DFT results

Compound  Symmetry  System  Functional  Average transverse strain [%]
Zn₄Cu₃  I4/mmm  -3% uniaxial strain along [110]  DFT (r2SCAN)  1.317
Mn₃P  I-4  +1.6% uniaxial strain along [001]  DFT (PBEsol)  -0.448
Co₂Ga₃  P-3m1  +2% uniaxial strain along [0001]  DFT (r2SCAN)  -0.441
TaNb₂MoS₈  P-6m2  +3% uniaxial strain along [1-100]  r2SCAN+D3(BJ)  -0.609